Simulation summary

We ran HSE06 on the (101) surface of RhCo (space group I41/amd) (13.0 Å film) (remark: doubtful: it includes the strain energy of another functional's geometry) and found that its surface energy is 1.89 J/m². We ran r2SCAN-L on a neutral fluorine vacancy (V_F) (2-fold site) in PdHF₆ (space group C2/m) (32-atom cell, chemical potentials of the pure elements) (remark: doubtful: it includes the strain energy of another functional's geometry) and found that its defect formation energy is 2.29 eV. When HfMoSi (space group Pnma) is calculated with SCAN+rVV10, the density of states within about 0.4 eV of the Fermi level is 0.407 states/eV per atom. When GaTi₂C MAX phase (space group P6₃/mmc) is calculated with r2SCAN, the volume is 13.6 Å³ per atom. When Ag₂Au₃Ba₃ (space group Cmcm) is calculated with PBEsol, the calculated band gap is 0.00 eV. We ran HISS on the (11-20) surface of ZnAlAsS (space group R3m) (7.8 Å film) and found that its calculated smallest direct gap is 3.270 eV. We ran r2SCAN+SOC on LaZnAl (space group P4/nmm) and found that its density of states within about 0.4 eV of the Fermi level is 0.716 states/eV per atom. We ran PBEsol on Ag substituting for Ge in L12 Ni3Ge (space group Pm-3m) (1 in 8) and found that its density of states within about 0.4 eV of the Fermi level is 0.946 states/eV per atom, its spin polarisation near the Fermi level is -5.55 %, its net spin moment of the cell is 1.166 μB and its largest spin moment on one atom is 0.053 μB. When substitutional lithium on the germanium site (Li_Ge) in Ge₂N₂O (space group Cm) (1 of 12 replaced) is calculated with PBEsol, the substitution energy is 5.56 eV. We ran r2SCAN on a neutral palladium vacancy (V_Pd) (12-fold site) in Pd₈YCaB₂ (space group P3̄1m) (36-atom cell, chemical potentials of the pure elements) and found that its defect formation energy is 1.66 eV. We ran WC on chromium gallium carbide (Cr₂GaC) (space group R3̄m) and found that its net moment is 0.42 μB per atom. We ran HSE06 on Cu substituting for Fe (site 2 of 3) in Fe3Co (space group C2/m) (1 in 24) (remark: doubtful: it includes the strain energy of another functional's geometry) and found that its substitution energy is 1.06 eV. When BiSbTe₃ (space group Pmn2₁) is calculated with HSE06+D3(BJ), the calculated widest gap near the Fermi level is 0.868 eV and the calculated gap between filled and empty levels is 0.868 eV. When the (10-10) surface of Nb2GaN (space group P63/mmc) (10.8 Å film) is calculated with HSE06, the work function is 4.06 eV. We ran PET-OMat-S (machine-learned potential) on Nb2CuAl3 (space group P63/mmc) and found that its bulk modulus is 142 GPa. We ran r2SCAN on a neutral W-on-Pd antisite in WPd12 (space group Im-3) (26-atom cell, W-rich) and found that its defect formation energy is 0.30 eV.